Relaxed structures from a DFT study of these cases:
- cleavage on the (11-20) plane of Ni2Al3 (P-3m1); D513 structure
- the (11-20) surface of Ni2Al3 (P-3m1); D513 structure, cut between atomic planes 2.00 Å apart, with Ni and Al outermost on both sides

They can include metastable forms, forms that only their symmetry keeps from distorting, and reference structures, such as a clean host or a free molecule. Many lattices were held, and may come from another functional. Learned potentials proposed many of the starting structures, and made any amorphous part.

A slab (24 Al and 16 Ni atoms), relaxed in r2SCAN with the first 15 atoms held:
40
Lattice="4.8605 0 0 0 6.9317 0 0 0 28.5" pbc="T T F"
Al 0 0 12.253
Ni 0.71 2.311 12.253
Al 3.151 2.311 12.253
Al 1.709 4.621 12.253
Ni 4.15 4.621 12.253
Al 1.709 1.155 14.254
Ni 4.15 1.155 14.254
Al 0 3.466 14.254
Ni 0.71 5.776 14.254
Al 3.151 5.776 14.254
Al 0 0 16.255
Ni 0.71 2.311 16.255
Al 3.151 2.311 16.255
Al 1.709 4.621 16.255
Ni 4.15 4.621 16.255
Al 1.686 1.099 6.375
Ni 4.119 1.089 6.397
Ni 0.742 5.843 6.397
Al 3.175 5.832 6.375
Ni 0.706 2.341 8.218
Al 3.159 2.337 8.233
Al 1.702 4.594 8.233
Ni 4.155 4.591 8.218
Al 0 0 8.322
Al 1.71 1.173 10.23
Al 0 3.466 10.24
Al 3.151 5.758 10.23
Ni 4.141 1.16 10.278
Ni 0.719 5.772 10.278
Al 1.699 1.134 18.246
Ni 4.14 1.15 18.247
Ni 0.721 5.782 18.247
Al 3.162 5.798 18.246
Al 0 3.466 18.26
Ni 0.684 2.279 20.242
Al 3.109 2.307 20.193
Al 1.751 4.624 20.193
Ni 4.176 4.653 20.242
Al 0 0 20.308
Al 0 3.466 22.076

A slab (24 Al and 16 Ni atoms), relaxed in r2SCAN with the first 15 atoms held:
40
Lattice="4.8605 0 0 0 6.9317 0 0 0 28.5" pbc="T T F"
Al 0 0 12.253
Ni 0.71 2.311 12.253
Al 3.151 2.311 12.253
Al 1.709 4.621 12.253
Ni 4.15 4.621 12.253
Al 1.709 1.155 14.254
Ni 4.15 1.155 14.254
Al 0 3.466 14.254
Ni 0.71 5.776 14.254
Al 3.151 5.776 14.254
Al 0 0 16.255
Ni 0.71 2.311 16.255
Al 3.151 2.311 16.255
Al 1.709 4.621 16.255
Ni 4.15 4.621 16.255
Ni 4.211 1.151 6.341
Al 4.731 3.449 6.264
Ni 0.35 5.844 6.334
Al 1.804 0.929 6.382
Al 1.729 4.729 8.105
Al 4.718 0.012 8.308
Ni 0.738 2.314 8.259
Al 3.145 2.364 8.255
Ni 4.153 4.613 8.269
Al 1.712 1.15 10.24
Al 0.043 3.477 10.238
Ni 0.713 5.783 10.24
Ni 4.143 1.174 10.277
Al 3.139 5.745 10.256
Al 1.722 1.172 18.213
Al 3.137 5.752 18.214
Ni 4.152 1.138 18.267
Al 4.857 3.463 18.301
Ni 0.707 5.787 18.276
Ni 0.901 2.138 20.244
Ni 3.95 4.775 20.243
Al 3.303 2.443 20.278
Al 1.552 4.469 20.277
Al 4.851 6.926 20.308
Al 2.423 6.921 20.853

A slab (24 Al and 16 Ni atoms), relaxed in r2SCAN with the first 15 atoms held:
40
Lattice="4.8605 0 0 0 6.9317 0 0 0 28.5" pbc="T T F"
Al 0 0 12.253
Ni 0.71 2.311 12.253
Al 3.151 2.311 12.253
Al 1.709 4.621 12.253
Ni 4.15 4.621 12.253
Al 1.709 1.155 14.254
Ni 4.15 1.155 14.254
Al 0 3.466 14.254
Ni 0.71 5.776 14.254
Al 3.151 5.776 14.254
Al 0 0 16.255
Ni 0.71 2.311 16.255
Al 3.151 2.311 16.255
Al 1.709 4.621 16.255
Ni 4.15 4.621 16.255
Al 1.596 1.338 6.253
Al 4.44 3.412 6.286
Ni 3.946 1.209 6.397
Al 1.654 4.606 8.148
Al 0.015 6.885 8.135
Ni 4.081 4.634 8.245
Ni 2.458 0.007 8.283
Ni 0.688 2.309 8.277
Al 3.109 2.374 8.377
Ni 4.116 1.134 10.232
Ni 0.733 5.8 10.183
Al 1.668 1.163 10.313
Al 0.024 3.476 10.251
Al 3.17 5.729 10.288
Al 1.723 1.176 18.208
Al 3.142 5.757 18.207
Ni 4.153 1.141 18.278
Al 0.005 3.47 18.297
Ni 0.711 5.799 18.276
Ni 0.911 2.15 20.235
Ni 3.957 4.792 20.237
Al 0.005 0.004 20.324
Al 3.311 2.465 20.273
Al 1.557 4.477 20.276
Al 2.436 0.005 20.806

A slab (24 Al and 16 Ni atoms), relaxed in r2SCAN with the first 15 atoms held:
40
Lattice="4.8605 0 0 0 6.9317 0 0 0 28.5" pbc="T T F"
Al 0 0 12.253
Ni 0.71 2.311 12.253
Al 3.151 2.311 12.253
Al 1.709 4.621 12.253
Ni 4.15 4.621 12.253
Al 1.709 1.155 14.254
Ni 4.15 1.155 14.254
Al 0 3.466 14.254
Ni 0.71 5.776 14.254
Al 3.151 5.776 14.254
Al 0 0 16.255
Ni 0.71 2.311 16.255
Al 3.151 2.311 16.255
Al 1.709 4.621 16.255
Ni 4.15 4.621 16.255
Al 1.639 1.112 6.222
Al 3.505 5.905 6.269
Ni 4.079 1.172 6.355
Ni 0.722 2.314 8.159
Al 3.163 2.388 8.231
Al 1.636 4.59 8.187
Ni 4.062 4.65 8.208
Al 0.077 6.931 8.237
Ni 2.494 6.925 8.381
Ni 4.113 1.139 10.231
Al 0.005 3.459 10.211
Ni 0.744 5.78 10.225
Al 1.668 1.223 10.285
Al 3.185 5.708 10.308
Al 1.719 1.178 18.211
Al 3.139 5.759 18.21
Ni 4.148 1.142 18.274
Al 4.858 3.468 18.298
Ni 0.708 5.793 18.273
Ni 0.901 2.153 20.242
Ni 3.954 4.788 20.241
Al 0.003 0.002 20.311
Al 3.304 2.462 20.276
Al 1.554 4.479 20.274
Al 2.434 0.003 20.816

A slab (24 Al and 16 Ni atoms), relaxed in r2SCAN with the first 10 atoms held:
40
Lattice="4.8605 0 0 0 6.9317 0 0 0 26.5" pbc="T T F"
Al 0 0 12.253
Ni 0.71 2.31 12.253
Al 3.151 2.31 12.253
Al 1.709 4.621 12.253
Ni 4.15 4.621 12.253
Al 1.709 1.155 14.254
Ni 4.15 1.155 14.254
Al 0 3.466 14.254
Ni 0.71 5.776 14.254
Al 3.151 5.776 14.254
Al 4.858 3.461 6.212
Al 1.722 1.114 6.257
Ni 4.173 1.138 6.323
Ni 0.685 5.784 6.323
Al 3.136 5.809 6.256
Al 3.153 2.304 8.223
Al 1.706 4.62 8.222
Ni 0.719 2.32 8.268
Ni 4.14 4.603 8.268
Al 4.86 6.928 8.266
Al 1.713 1.161 10.249
Al 0 3.464 10.248
Al 3.146 5.766 10.248
Ni 4.147 1.153 10.252
Ni 0.713 5.775 10.252
Al 0 0.002 16.259
Ni 0.714 2.313 16.255
Al 3.147 2.305 16.258
Al 1.714 4.631 16.259
Ni 4.148 4.623 16.255
Ni 4.141 1.145 18.239
Al 0.001 3.47 18.241
Ni 0.721 5.794 18.239
Al 1.708 1.162 18.284
Al 3.154 5.777 18.285
Ni 0.688 2.327 20.184
Al 3.139 2.351 20.25
Ni 4.175 4.613 20.184
Al 0.002 0.004 20.295
Al 1.724 4.589 20.251
